Computed values

SrGa2Al (Pnma), (001) surface plane, 11.4 Å slab / DFT-PBEsol / calculated band-gap energy: 0.00 eV
MgCd4O5 (I4/mmm) / hybrid DFT (HSE06) / ΔEf: -1.33 eV per atom
NdY3S6 (P2_1/m), (100) surface plane, 10.3 Å slab / DFT-PBEsol / surface energy per unit area: 0.99 J/m²
KLaZr2O6 (C2/m) / MACE-MPA-0+D3(BJ) (machine-learned potential) / V/N: 19.0 Å^3/atom
ZrPt7Ge2 (I4/mmm) / hybrid DFT (HSE06) / calculated band-gap energy: 0.00 eV
Sc3PdGaSn (I4/mmm) / OFR2 / ΔEf: -0.67 eV per atom
La3YPt8 (Cm), substitutional Hf on the La site (Hf_La) (next to 4 La and 12 Pt), on 1 of 9 sublattice sites / HISS (remark: doubtful: the average over energy may be far from the value at the Fermi level itself, and can even change the other way) / electronic DOS in a window of about ±0.4 eV centered on the Fermi energy: 0.352 states/eV per atom
Rh3Pt5 (C2), neutral Pt vacancy (next to 8 Pt and 4 Rh), 32-atom cell, Rh-rich / DFT-PBEsol / formation enthalpy: 1.26 eV